Si(110), with one H on each top Si atom, recoil ejection of H from the surface, kick 50° from the outward normal at a random open azimuth to the H atom, which has 1 H-Si bond to the surface and is outermost, 1.25 nm² cell at 0 K
functional: r2SCAN molecular dynamics
remark: not checked against measurements
estimated outward translational energy of the desorbed H atom after a recoil of 4.133 eV: 0.01 eV
estimated outward translational energy of the desorbed H atom after a recoil of 4.36 eV: 0.06 eV
estimated outward translational energy of the desorbed H atom after a recoil of 4.66 eV: 0.13 eV
estimated outward translational energy of the desorbed H atom after a recoil of 5.976 eV: 0.54 eV
estimated outward translational energy of the desorbed H atom after a recoil of 8.07 eV: 1.33 eV

(2×1)-reconstructed germanium (100) surface with one hydrogen atom bonded to each dimer atom, recoil ejection of H from the surface, highest-lying H (1 H-Ge bond to the surface) kicked 25° from the outward normal at a random open azimuth, 1.28 nm² in-plane cell, 0 K
functional: r2SCAN molecular dynamics
remark: not checked against measurements
estimated outward translational energy of the desorbed H atom after a recoil of 3.262 eV: 0.02 eV
estimated outward translational energy of the desorbed H atom after a recoil of 3.441 eV: 0.16 eV
estimated outward translational energy of the desorbed H atom after a recoil of 5.208 eV: 1.61 eV